formula  method  remark  result
amorphous In0.39Sn0.39Ga0.22O1.695  r2SCAN+rVV10  a learned potential made the glass  density 6.470 g/cm³; Young's modulus 114 GPa; mean coordination of the cations 5.51; mean bond length 2.066 Å; formation energy -1.82 eV/atom
amorphous In2O3-Al2O3-SnO2 (15 mol% Al2O3 and 13.1 mol% SnO2, balance In2O3)  r2SCAN  a learned potential made the glass  static dielectric constant 14.5
amorphous In2O3-ZnO-Al2O3 (44.2 mol% In2O3 and 10.9 mol% Al2O3, balance ZnO)  r2SCAN+rVV10  a learned potential made the glass  density 6.155 g/cm³; Young's modulus 109 GPa; mean coordination of the cations 5.11; mean bond length 2.076 Å; formation energy -1.93 eV/atom
amorphous Zn0.55Ga0.32In0.13O1.225  r2SCAN  a learned potential made the glass  static dielectric constant 13.3
amorphous MgO-doped TiO2 (12 mol% MgO)  r2SCAN  a learned potential made the glass  static dielectric constant 28.9
amorphous La2O3-ZrO2-Al2O3-HfO2 (33.3 mol% La2O3, 18.2 mol% Al2O3 and 9.1 mol% HfO2, balance ZrO2)  r2SCAN with HSE06's shift  a learned potential made the glass  calculated Tauc gap 5.43 eV; refractive index at 633 nm 2.002
amorphous Ga36In32Zn32 oxide  r2SCAN  a learned potential made the glass  static dielectric constant 12.8
amorphous Si50Zr50 oxynitride with 25% N  r2SCAN with HSE06's shift  a learned potential made the glass  calculated Tauc gap 3.97 eV; refractive index at 633 nm 2.016
amorphous S57Ge25Sb18  r2SCAN with HSE06's shift  a learned potential made the glass  refractive index at 1550 nm 2.723
amorphous Te49.2Ge40Se10.8  a learned potential  -  density 5.196 g/cm³; number density 31.18 atoms/nm³; mean coordination 2.897
amorphous SiO2/Ta2O5-doped HfO2 (12.9 mol% SiO2 and 7.5 mol% Ta2O5)  r2SCAN with HSE06's shift  a learned potential made the glass  calculated Tauc gap 4.95 eV; refractive index at 633 nm 2.042
amorphous Se53Si47  r2SCAN+rVV10  a learned potential made the glass  density 3.255 g/cm³; Young's modulus 29.6 GPa; mean coordination 2.95; mean bond length 2.317 Å; formation energy -0.260 eV/atom
amorphous S71Se19Ge5Te5  r2SCAN+rVV10  a learned potential made the glass  density 2.768 g/cm³; Young's modulus 10.5 GPa; mean coordination 2.11; mean bond length 2.189 Å; formation energy 0.0519 eV/atom
amorphous Y2O3-La2O3 (33 mol% La2O3, balance Y2O3)  r2SCAN+rVV10  a learned potential made the glass  density 5.428 g/cm³; Young's modulus 96.1 GPa; mean coordination of the cations 6.04; mean bond length 2.338 Å; formation energy -3.74 eV/atom
amorphous SnO2-In2O3-GeO2 (25.6 mol% GeO2 and 22 mol% In2O3, balance SnO2)  r2SCAN+rVV10  a learned potential made the glass  density 6.274 g/cm³; Young's modulus 104 GPa; mean coordination of the cations 5.57; mean bond length 2.059 Å; formation energy -1.74 eV/atom
amorphous Zn35Sn30In20Si15 oxide  r2SCAN+rVV10  a learned potential made the glass  density 5.657 g/cm³; Young's modulus 103 GPa; mean coordination of the cations 5.01; mean bond length 2.012 Å; formation energy -1.91 eV/atom